r2SCAN meta-GGA gives Hf2CoIr (space group P4/mmm, No. 123) a saturation magnetic polarisation Js of 0.023 T and a spin polarization of the density of states at the Fermi level of -3 %.
r2SCAN meta-GGA predicts that Fr2Pu2O7 (space group C2/m) has a saturation magnetic polarisation Js of 0.21 T.
r2SCAN meta-GGA gives Ni12RhGa3 (space group P4/mmm, No. 123) a saturation magnetic polarisation Js of 0.41 T and a spin polarization of the density of states at the Fermi level of -42 %.
r²SCAN+U predicts that Na2Sr3NpO6 (space group C2/m, No. 12) has a saturation magnetic polarisation Js of 0.19 T.
r²SCAN+U gives NaTl2TiF6 (space group I4/mmm) a saturation magnetic polarisation Js of 0.075 T.
r2SCAN meta-GGA gives Fe4Pd5Ag (space group P4/mmm) a saturation magnetic polarisation Js of 1.17 T and a spin polarization of the density of states at the Fermi level of -64 %.
r²SCAN+U gives Na4UMo4O16 (space group I41/a, No. 88) a saturation magnetic polarisation Js of 0.062 T.
r2SCAN meta-GGA gives Zr2TaFe8Al (space group R3m) a saturation magnetic polarisation Js of 1.07 T and a spin polarization of the density of states at the Fermi level of -3 %.
r2SCAN meta-GGA gives La2Mn3Cu9As7 (space group P-6, No. 174) a saturation magnetic polarisation Js of 0.17 T and a spin polarization of the density of states at the Fermi level of -21 %.
r²SCAN+U gives Tl3UF8 (space group I4/mmm, No. 139) a saturation magnetic polarisation Js of 0.051 T.
r²SCAN+rVV10 predicts that CuSO4·5H2O (space group P-1) has a saturation magnetic polarisation Js of 0.067 T.
r2SCAN meta-GGA gives Sc2NiAl3 (space group P63/mmc, No. 194) a saturation magnetic polarisation Js of 0.11 T and a spin polarization of the density of states at the Fermi level of 34 %.
r²SCAN+U gives ZnMnFe4O8 (space group F-43m, No. 216) a saturation magnetic polarisation Js of 1.14 T. Experiment gives Mn0.5Zn0.5Fe2O4 (alloy, Fd-3m) a saturation magnetisation of 0.25 T (ceramic).
r2SCAN meta-GGA predicts that VCrFe6 (space group Pm-3) has a saturation magnetic polarisation Js of 1.33 T and a spin polarization of the density of states at the Fermi level of 29 %.
r2SCAN meta-GGA gives MnV3Se6 (space group R3, No. 146) a saturation magnetic polarisation Js of 0.57 T and a spin polarization of the density of states at the Fermi level of 100 %.
r²SCAN+U gives Cu2GaF6 (space group Pnnm, No. 58) a saturation magnetic polarisation Js of 0.10 T.
r²SCAN+U predicts that Cu3RhF9 (space group Cc, No. 9) has a saturation magnetic polarisation Js of 0.071 T.
r2SCAN meta-GGA predicts that Hf5Co6Zn (space group Immm) has a saturation magnetic polarisation Js of 0.27 T and a spin polarization of the density of states at the Fermi level of 71 %.
r²SCAN+U predicts that Rb3UCl6 (space group P21/c, No. 14) has a saturation magnetic polarisation Js of 0.097 T.
r2SCAN meta-GGA predicts that EuAg2InS4 (space group I-42m, No. 121) has a saturation magnetic polarisation Js of 0.43 T and a spin polarization of the density of states at the Fermi level of 70 %.
r2SCAN meta-GGA predicts that MnRh4Ga3 (space group R-3m, No. 166) has a saturation magnetic polarisation Js of 0.50 T and a spin polarization of the density of states at the Fermi level of 4 %.
r2SCAN meta-GGA predicts that Ti12AgIn3 (space group P4/mmm) has a saturation magnetic polarisation Js of 0.69 T and a spin polarization of the density of states at the Fermi level of 44 %.
r²SCAN+U gives SrCrF4 (space group C2/c, No. 15) a saturation magnetic polarisation Js of 0.53 T.
r²SCAN+rVV10 gives Cs2Zr7CBr18 (space group R-3, No. 148) a saturation magnetic polarisation Js of 0.029 T.
r2SCAN meta-GGA predicts that La2NbRh3As4 (space group P-4m2, No. 115) has a saturation magnetic polarisation Js of 0.053 T and a spin polarization of the density of states at the Fermi level of 23 %.
r2SCAN meta-GGA gives NiPt2Ag (space group P4/mmm, No. 123) a saturation magnetic polarisation Js of 0.32 T and a spin polarization of the density of states at the Fermi level of -46 %.
r2SCAN meta-GGA gives AgInCr4Se8 (space group F-43m, No. 216) a saturation magnetic polarisation Js of 0.45 T.
r2SCAN meta-GGA predicts that Ti3NbMn4 (space group Pmmm, No. 47) has a saturation magnetic polarisation Js of 0.26 T and a spin polarization of the density of states at the Fermi level of -69 %.
r2SCAN meta-GGA predicts that AgNiSnS4 (space group Imma, No. 74) has a saturation magnetic polarisation Js of 0.084 T and a spin polarization of the density of states at the Fermi level of 100 %.
r²SCAN+rVV10 predicts that Ag5CuCl8 (space group I-4, No. 82) has a saturation magnetic polarisation Js of 0.064 T and a spin polarization of the density of states at the Fermi level of -25 %.
r2SCAN meta-GGA gives Ce5Si3 (space group I4/mcm, No. 140) a saturation magnetic polarisation Js of 0.40 T and a spin polarization of the density of states at the Fermi level of 25 %.
r²SCAN+U predicts that CuUCl5 (space group C2/c) has a saturation magnetic polarisation Js of 0.11 T.